interstitial O near the interface of SiO2 on Si(001) (model 2) (5.7 Å into the amorphous SiO2 from interface 2, bonded to 1 O + 1 Si at charge 0, bonded to 2 Si at charge -2) was studied in DFT-HSE06 (remark: one site in one model; shallow levels aren't counted), where its stable defect charge at EF − EV = 0, with EV that of Si equals 0.00 e and its stable charge state with the Fermi level at the conduction band minimum of Si equals -2 e. a Si vacancy near the interface in a HfO₂/SiO₂/Si(001) stack (Si region, 3.0 Å from its upper (001) boundary with SiO₂ (interface no. 1), 4 Si in the site's first coordination shell) was studied in HISS (remark: one site in one model; shallow levels aren't counted; a nearby site is lower; a lower state of another sort isn't counted), where its stable defect charge at EF − EV = 0, with EV that of Si equals 1 e and its stable charge state with the Fermi level at the conduction band minimum of Si equals -1 e.